Computed values

- In3Sn in I4/mmm: r²SCAN electric field gradient Vzz at Sn 1.90 ×10²¹ V/m², asymmetry parameter η of the Sn EFG tensor 0.00